BiSbS3, 2D sheet, in-plane ε_xx = ε_yy = +1.6% by DFT-r2SCAN (remark: doubtful) → ionization potential 6.47 eV
Ga2SeS, sheet by WC (remark: doubtful) → ionization potential 5.96 eV
CuCl, sheet by PBEsol+D3 → ionization potential 5.40 eV
ordered In0.5Ga0.5S0.5Se0.5, 2D sheet by DFT-PBEsol (remark: doubtful) → ionization potential 5.67 eV
GeS, 2D sheet, uniaxial strain of +1.2% in the sheet plane, transverse to the shortest primitive vector by DFT-PBE → ionization potential 4.58 eV
tungsten telluride (WTe2), 2D sheet, uniaxial strain of +0.8% in the sheet plane, transverse to the shortest primitive vector by HSE06@PBE (remark: doubtful: the step to a band edge, which was taken from another method's bands, may not hold here) → ionization potential 4.85 eV
ordered In0.75Ga0.25Se0.75S0.25, 2D sheet by HSE06@PBE (remark: doubtful) → ionization potential 6.36 eV
tin magnesium oxide (SnMgO2), 2D sheet, in-plane ε_xx = ε_yy = -1% by DFT (LDA) (remark: doubtful: it relaxed to a cell whose proportions differ from the given one's by over 8%) → ionization potential 5.24 eV
ordered MoS1.5Se0.5, 2D sheet, +0.75% uniaxial strain along the shortest lattice vector by DFT-PBEsol (remark: doubtful) → ionization potential 5.60 eV
ordered Sn0.5Ge0.5Bi2Te4, 2D sheet, in-plane ε_xx = ε_yy = +2.4% by DFT-r2SCAN → ionization potential 5.29 eV
MoSeTe, 2D sheet by DFT-PBE (remark: doubtful) → ionization potential 4.79 eV
Cu2WS2Se2, sheet by HSEsol (remark: doubtful: the step to a band edge, which was taken from another method's bands, may not hold here) → ionization potential 6.32 eV
InSbSeTe2, sheet by DFT-HSE06 (remark: doubtful) → ionization potential 5.84 eV
HfSn2S5Se, 2D sheet, in-plane ε_xx = ε_yy = -1.5% by DFT-r2SCAN (remark: doubtful) → ionization potential 6.55 eV
BiSbTe3, 2D sheet by HSE06@PBE → ionization potential 5.27 eV
ordered Hf0.8Zr0.2S2, 2D sheet by WC → ionization potential 6.27 eV
HfZrS2Se2, sheet, -1% biaxial strain in its plane by optB86b-vdW → ionization potential 5.87 eV
GeSe, 2D sheet, in-plane ε_xx = ε_yy = -1.5% by DFT-HSE06 → ionization potential 4.14 eV
GeCrTe3, 2D sheet, in-plane ε_xx = ε_yy = +3.2% by DFT (LDA) → ionization potential 5.45 eV
zinc aluminum sulfide (ZnAl2S4), 2D sheet by SCAN → ionization potential 5.33 eV
Li4OI2, 2D sheet, in-plane ε_xx = ε_yy = +1.5% by DFT-PBEsol → ionization potential 5.96 eV
HfSSe, 2D sheet by DFT (LDA) → ionization potential 6.01 eV
ordered AlSe0.5S0.5, 2D sheet, using the Ga2SeS cell parameters by HSE06@PBE (remark: doubtful) → ionization potential 6.46 eV
Ge2PBr, sheet, -1% biaxial strain in its plane by HSEsol → ionization potential 5.63 eV